## conversion of surface-bound N2H4 to surface-bound NH2NH and one H adatom on Ru(0001) with acac preadsorbed at an areal density of 1.9 nm⁻², 1.59 nm² cell, acac: acetylacetonate
harmonic transition-state theory on r2SCAN+rVV10//rev-vdW-DF2 results
remark: the same calculation in rev-vdW-DF2 missed its lab check on clean surfaces' barriers; the barrier may be far too high, as the path may not begin at the reactant's lowest pose; any barrier to entering the layer is left out
common logarithm of the reaction probability per surface collision from the gas phase at 300 °C, layer blocking not included: 0.0

## the reaction Rh(cod)(Cp)* → Rh(cyclo[CH2CH2CHCHCH2CHCHCH])(Cp)* + H* on Rh(111) precovered with 5.1 H per nm², 1.57 nm² cell, cod: 1,5-cyclooctadiene
harmonic transition-state theory on RPBE//rev-vdW-DF2 results
remark: any barrier to entering the layer is left out; may be too fast, as any rise to the separated fragments isn't counted
common logarithm of the reaction probability per surface collision from the gas phase at 300 °C, layer blocking not included: -14.1

## decomposition of surface-bound BH3 to surface-bound BH2 and H on Mo(110) with 2.9 coadsorbed (CH3)3CN per nm², cell cross-section 1.75 nm^2
harmonic transition-state theory on r2SCAN+rVV10//rev-vdW-DF2 results
remark: the same calculation in rev-vdW-DF2 missed its lab check on clean surfaces' barriers; the barrier may be too high, as the path starts above the reactants' lowest state; any barrier to entering the layer is left out
common logarithm of the reaction probability per surface collision from the gas phase at 300 °C, layer blocking not included: 0.0

## the reaction Cu(acac)2* → Cu(CH3C(O)CHC(CH2)O)(acac)* + H* on Al-terminated θ-CuAl2(001) precovered with 1.6 acac per nm², 1.83 nm² cell, acac: acetylacetonate
harmonic transition-state theory on rev-vdW-DF2 results
remark: this method missed its lab check on clean surfaces' barriers; the surface itself rearranges; the layer rearranges into a higher form than its reference, and a lower one may exist; may be too fast, as any rise to the separated fragments isn't counted
common logarithm of the reaction probability per surface collision from the gas phase at 300 °C, layer blocking not included: 0.0

## reaction AlH3(N(CH3)3)* → AlH3* + N(CH3)3* on Ir(111) precovered with 11.6 F per nm², cell cross-section 1.03 nm^2
harmonic transition-state theory on r2SCAN+rVV10//rev-vdW-DF2 results
remark: the same calculation in rev-vdW-DF2 missed its lab check on clean surfaces' barriers; only an estimate, as no saddle converged; may be too fast, as any rise to the separated fragments isn't counted
common logarithm of the reaction probability per surface collision from the gas phase at 300 °C, layer blocking not included: 0.0

## splitting of surface-bound HI into surface-bound H and I on (112)-oriented, Si-terminated tetragonal MoSi2 predosed with oxygen to a surface density of 14.5 atoms/nm², cell cross-section 1.24 nm^2
harmonic transition-state theory on rev-vdW-DF2 results
remark: this method missed its lab check on clean surfaces' barriers; the layer has a lower arrangement that the search missed; the surface itself rearranges; may include a further rebuilding of the surface; any barrier to entering the layer is left out
common logarithm of the reaction probability per surface collision from the gas phase at 300 °C, layer blocking not included: 0.0

## the reaction SiH3I* → SiH3* + I* on Si-terminated C54-TiSi2(111) precovered with 15.4 Si per nm², 1.36 nm² cell
harmonic transition-state theory on RPBE//rev-vdW-DF2 results
remark: the surface itself rearranges; the layer is metastable
log10 of the reactive uptake coefficient per gas-surface collision at T = 300 °C: -9.1